At the ωB97M-V//ωB97X-D3(BJ) level, gaseous Zr(NMe2)(OH)2⁻ (anion of: (dimethylamido)dihydroxozirconium) (remark: more diffuse functions might bind the anion more) shows a GS spin multiplicity of 1.
According to ωB97M-V//ωB97X-D3(BJ), gaseous WSCl2⁻ (anion of: dichlorosulfidotungsten) (remark: a ground state's spin is unsure) has a GS spin multiplicity of 2.
According to ωB97M-V//ωB97X-D3(BJ), gaseous B(SH)2⁺ (cation of: bis(sulfanyl)boron) has a GS spin multiplicity of 1.
According to ωB97M-V//ωB97X-D3(BJ), gaseous Sb(vinyl)⁻ (anion of: vinylantimony) has a GS spin multiplicity of 2.
According to ωB97M-V//PBE0-D3(BJ), gaseous SeF has a multiplicity of the most stable spin state of 2.
According to ωB97M-V//ωB97X-D3(BJ), gaseous OsI4⁻ (anion of: osmium tetraiodide) has a GS spin multiplicity of 4.
At the ωB97M-V//PBE0-D3(BJ) level, gaseous Mo(O)HF2 shows a multiplicity of the most stable spin state of 2.
According to ωB97M-V//ωB97X-D3(BJ), gaseous MnO2F (name: fluorodioxomanganese) (remark: a ground state's spin is unsure) has a GS spin multiplicity of 3.
According to ωB97M-V//PBE0-D3(BJ), gaseous Ru(acac)2(cod) (acac: acetylacetonato, cod: 1,5-cyclooctadiene) has a multiplicity of the most stable spin state of 1.
At the ωB97M-V//ωB97X-D3(BJ) level, gaseous Ir(CO)2⁻ (anion of: dicarbonyliridium) shows a GS spin multiplicity of 1.
According to ωB97M-V//ωB97X-D3(BJ), gaseous RuCpH(CO)⁻ (anion of: carbonyl(cyclopentadienyl)hydridoruthenium) has a GS spin multiplicity of 2.
According to ωB97M-V//PBE0-D3(BJ), gaseous SnCl3 has a multiplicity of the most stable spin state of 2.
According to ωB97M-V//ωB97X-D3(BJ), gaseous Mn(MeCp)⁺ (cation of: (methylcyclopentadienyl)manganese) has a GS spin multiplicity of 6.
According to ωB97M-V//ωB97X-D3(BJ), gaseous PtCl4 (name: platinum tetrachloride) has a GS spin multiplicity of 3.
At the ωB97M-V//ωB97X-D3(BJ) level, gaseous IrH⁻ (anion of: iridium monohydride) shows a GS spin multiplicity of 2.
At the ωB97M-V//ωB97X-D3(BJ) level, gaseous Ir(acac)(C2H4)⁺ (cation of: (acetylacetonato)(ethylene)iridium) shows a GS spin multiplicity of 2.
At the ωB97M-V//ωB97X-D3(BJ) level, gaseous IrI(CO)2 (name: dicarbonyliodoiridium) shows a GS spin multiplicity of 1.
At the ωB97M-V//PBE0-D3(BJ) level, gaseous [Cu(OEt)]2 shows a multiplicity of the most stable spin state of 1.
At the ωB97M-V//ωB97X-D3(BJ) level, gaseous MnI(CO)4⁻ (anion of: tetracarbonyliodomanganese) shows a GS spin multiplicity of 2.
According to ωB97M-V//ωB97X-D3(BJ), gaseous RhOBr2⁻ (anion of: dibromooxorhodium) has a GS spin multiplicity of 3.
At the ωB97M-V//ωB97X-D3(BJ) level, gaseous W(NtBu)2(NMe2)⁺ (cation of: bis(tert-butylimido)(dimethylamido)tungsten) shows a GS spin multiplicity of 1.
At the ωB97M-V//ωB97X-D3(BJ) level, gaseous CoO(OH) (name: hydroxooxocobalt) shows a GS spin multiplicity of 5.
At the ωB97M-V//ωB97X-D3(BJ) level, gaseous NiCl2(C2H4)⁺ (rearranged, cation of: dichloro(ethylene)nickel) shows a GS spin multiplicity of 2.
According to ωB97M-V//ωB97X-D3(BJ), gaseous AuCl3⁺ (rearranged, cation of: gold trichloride) has a GS spin multiplicity of 2.
At the ωB97M-V//ωB97X-D3(BJ) level, gaseous MoOF⁻ (anion of: fluorooxomolybdenum) shows a GS spin multiplicity of 3.
According to ωB97M-V//ωB97X-D3(BJ), gaseous Fe(allyl)2⁻ (anion of: bis(allyl)iron) (remark: a ground state's spin is unsure) has a GS spin multiplicity of 4.
At the ωB97M-V//ωB97X-D3(BJ) level, gaseous Ru(C6H6)(C4H6)⁻ (anion of: (benzene)(butadiene)ruthenium) (remark: the ion is at best metastable) shows a GS spin multiplicity of 2.
According to ωB97M-V//PBE0-D3(BJ), gaseous Cu(hfac)2(PH3) (hfac: hexafluoroacetylacetonato) has a multiplicity of the most stable spin state of 2.
According to ωB97M-V//ωB97X-D3(BJ), gaseous HfCpH⁻ (anion of: (cyclopentadienyl)hydridohafnium) has a GS spin multiplicity of 2.
At the ωB97M-V//ωB97X-D3(BJ) level, gaseous FeBr2(CO)4⁻ (anion of: dibromotetracarbonyliron) shows a GS spin multiplicity of 2.
At the ωB97M-V//ωB97X-D3(BJ) level, gaseous Ge(CF3)⁻ (anion of: (trifluoromethyl)germanium) shows a GS spin multiplicity of 3.
According to ωB97M-V//PBE0-D3(BJ), gaseous RuO3 has a multiplicity of the most stable spin state of 1.